DFT results

| Formula | Space group | System | Functional | Remark | Result |
|---|---|---|---|---|---|
| Na2RbCsSe2 | P4mm, tetragonal | - | PET-MAD-S 1.6 (machine-learned potential) | - | C44 8.81 GPa; polycrystalline Poisson's ratio ν (Hill average) 0.281; polycrystalline longitudinal sound velocity 3.083 km s⁻¹; transverse wave speed c_T in a polycrystalline solid 1.702 km s⁻¹; Debye temperature derived from elastic moduli 177.4 K |
| GeSi10C | P3m1, trigonal | - | LDA | - | C44 60.89 GPa; polycrystalline Poisson's ratio ν (Hill average) 0.240; Vickers hardness predicted by an empirical model 9.554 GPa; polycrystalline longitudinal sound velocity 8.145 km s⁻¹; transverse wave speed c_T in a polycrystalline solid 4.761 km s⁻¹; Debye temperature derived from elastic moduli 598.5 K |
| Al9PtMoW | P312, trigonal | - | MACE-MPA-0 (machine-learned potential) | - | C44 75.33 GPa; polycrystalline Poisson's ratio ν (Hill average) 0.301; polycrystalline longitudinal sound velocity 6.112 km s⁻¹; transverse wave speed c_T in a polycrystalline solid 3.259 km s⁻¹; Debye temperature derived from elastic moduli 438.3 K |
| SrCdC2N4 | R-3m | 1 + 1 superlattice | PET-OMat-S (machine-learned potential) | - | C44 9.71 GPa; polycrystalline Poisson's ratio ν (Hill average) 0.393; polycrystalline longitudinal sound velocity 4.842 km s⁻¹; transverse wave speed c_T in a polycrystalline solid 2.033 km s⁻¹; Debye temperature derived from elastic moduli 274.0 K |
| BiInTe2 | R3m, rhombohedral | - | MACE-MPA-0 (machine-learned potential) | - | C44 12.24 GPa; polycrystalline Poisson's ratio ν (Hill average) 0.296; polycrystalline longitudinal sound velocity 2.496 km s⁻¹; transverse wave speed c_T in a polycrystalline solid 1.343 km s⁻¹; Debye temperature derived from elastic moduli 135.5 K |
| ordered InP0.5As0.5 | R-3m, rhombohedral | - | GFN1-xTB (tight binding) | - | C44 18.29 GPa; polycrystalline Poisson's ratio ν (Hill average) 0.349; Vickers hardness predicted by an empirical model 2.515 GPa; polycrystalline longitudinal sound velocity 3.805 km s⁻¹; transverse wave speed c_T in a polycrystalline solid 1.831 km s⁻¹; Debye temperature derived from elastic moduli 201.7 K |
| BaAu2Si2 | I4/mmm | - | PET-MAD-S 1.6 (machine-learned potential) | - | C44 54.40 GPa; polycrystalline Poisson's ratio ν (Hill average) 0.296; polycrystalline longitudinal sound velocity 3.737 km s⁻¹; transverse wave speed c_T in a polycrystalline solid 2.010 km s⁻¹; Debye temperature derived from elastic moduli 241.1 K |
| ordered Mg0.2Hg0.8Se | I-4, tetragonal | - | MACE-MPA-0 (machine-learned potential) | - | C44 20.90 GPa; polycrystalline Poisson's ratio ν (Hill average) 0.345; polycrystalline longitudinal sound velocity 2.914 km s⁻¹; transverse wave speed c_T in a polycrystalline solid 1.416 km s⁻¹; Debye temperature derived from elastic moduli 152.0 K |
| Y2SiS | P4/mmm | - | PET-OMAD-S (machine-learned potential) | - | C44 35.85 GPa; polycrystalline Poisson's ratio ν (Hill average) 0.249; polycrystalline longitudinal sound velocity 5.646 km s⁻¹; transverse wave speed c_T in a polycrystalline solid 3.263 km s⁻¹; Debye temperature derived from elastic moduli 383.3 K |
| chalcopyrite silver aluminum diselenide | I-42d, tetragonal | - | r²SCAN | - | C44 21.47 GPa; polycrystalline Poisson's ratio ν (Hill average) 0.365; polycrystalline longitudinal sound velocity 4.104 km s⁻¹; transverse wave speed c_T in a polycrystalline solid 1.893 km s⁻¹; Debye temperature derived from elastic moduli 218.4 K |
| RbInPH | P63mc | - | PET-OMAD-S+D3(BJ) (machine-learned potential) | - | C44 26.47 GPa; polycrystalline Poisson's ratio ν (Hill average) 0.241; polycrystalline longitudinal sound velocity 3.912 km s⁻¹; transverse wave speed c_T in a polycrystalline solid 2.284 km s⁻¹; Debye temperature derived from elastic moduli 265.3 K |
| MgPb4TeSe4 | I4/m, tetragonal | - | PET-OMAD-S (machine-learned potential) | - | C44 10.27 GPa; polycrystalline Poisson's ratio ν (Hill average) 0.294; polycrystalline longitudinal sound velocity 3.094 km s⁻¹; transverse wave speed c_T in a polycrystalline solid 1.671 km s⁻¹; Debye temperature derived from elastic moduli 183.2 K |
| MgMn2P2 | P-3m1 | - | r²SCAN | doubtful | C44 32.47 GPa; polycrystalline Poisson's ratio ν (Hill average) 0.279; polycrystalline longitudinal sound velocity 5.294 km s⁻¹; transverse wave speed c_T in a polycrystalline solid 2.932 km s⁻¹; Debye temperature derived from elastic moduli 387.7 K |
| Ti3Ru2In3 | P-62m | - | PET-MAD-S 1.6 (machine-learned potential) | - | C44 50.11 GPa; polycrystalline Poisson's ratio ν (Hill average) 0.302; polycrystalline longitudinal sound velocity 4.977 km s⁻¹; transverse wave speed c_T in a polycrystalline solid 2.649 km s⁻¹; Debye temperature derived from elastic moduli 338.8 K |
| caesium hexachloroniobate(V) (CsNbCl6) | R-3, rhombohedral | - | PET-MAD-S 1.6 (machine-learned potential) | - | C44 5.36 GPa; polycrystalline Poisson's ratio ν (Hill average) 0.259; polycrystalline longitudinal sound velocity 2.567 km s⁻¹; transverse wave speed c_T in a polycrystalline solid 1.464 km s⁻¹; Debye temperature derived from elastic moduli 156.3 K |
| Cs2CaH2F2 | I4/mmm | - | PET-MAD-S 1.6+D3(BJ) (machine-learned potential) | - | C44 8.67 GPa; polycrystalline Poisson's ratio ν (Hill average) 0.246; polycrystalline longitudinal sound velocity 3.529 km s⁻¹; transverse wave speed c_T in a polycrystalline solid 2.049 km s⁻¹; Debye temperature derived from elastic moduli 240.9 K |
| LiAlC2O6 | R-3 | - | PET-OMat-S (machine-learned potential) | - | C44 20.23 GPa; polycrystalline Poisson's ratio ν (Hill average) 0.239; polycrystalline longitudinal sound velocity 7.043 km s⁻¹; transverse wave speed c_T in a polycrystalline solid 4.126 km s⁻¹; Debye temperature derived from elastic moduli 654.5 K |
| Ru2PtTi | P4/mmm, tetragonal | - | PET-OMat-S (machine-learned potential) | - | C44 164.2 GPa; polycrystalline Poisson's ratio ν (Hill average) 0.281; polycrystalline longitudinal sound velocity 5.612 km s⁻¹; transverse wave speed c_T in a polycrystalline solid 3.099 km s⁻¹; Debye temperature derived from elastic moduli 421.3 K |
| InScK2Cl6 | R-3, rhombohedral | - | MACE-MPA-0 (machine-learned potential) | - | C44 6.50 GPa; highest zone-center phonon frequency of the computed cell 252.3 1/cm; polycrystalline Poisson's ratio ν (Hill average) 0.325; polycrystalline longitudinal sound velocity 3.176 km s⁻¹; transverse wave speed c_T in a polycrystalline solid 1.618 km s⁻¹; Debye temperature derived from elastic moduli 169.4 K |
| InSiO3 | P-31m, trigonal | - | MACE-MPA-0 (machine-learned potential) | - | C44 44.15 GPa; highest zone-center phonon frequency of the computed cell 818.4 1/cm; polycrystalline Poisson's ratio ν (Hill average) 0.277; polycrystalline longitudinal sound velocity 6.198 km s⁻¹; transverse wave speed c_T in a polycrystalline solid 3.445 km s⁻¹; Debye temperature derived from elastic moduli 472.4 K |
| Sb2S2Se | R3m, rhombohedral | - | MACE-MPA-0+D3(BJ) (machine-learned potential) | - | C44 23.42 GPa; polycrystalline Poisson's ratio ν (Hill average) 0.309 |
| AgPdPtSb | F-43m, cubic | - | PBEsol | - | C44 50.98 GPa; polycrystalline Poisson's ratio ν (Hill average) 0.438 |
| PdPtRhNb | I-4m2, tetragonal | - | SevenNet-0 (machine-learned potential) | - | C44 70.85 GPa; polycrystalline Poisson's ratio ν (Hill average) 0.400; polycrystalline longitudinal sound velocity 4.686 km s⁻¹; transverse wave speed c_T in a polycrystalline solid 1.917 km s⁻¹; Debye temperature derived from elastic moduli 258.7 K |
| Sn4Ag2Pd | R-3m, rhombohedral | - | SevenNet-0 (machine-learned potential) | - | C44 15.16 GPa; polycrystalline Poisson's ratio ν (Hill average) 0.431; polycrystalline longitudinal sound velocity 3.054 km s⁻¹; transverse wave speed c_T in a polycrystalline solid 1.062 km s⁻¹; Debye temperature derived from elastic moduli 124.5 K |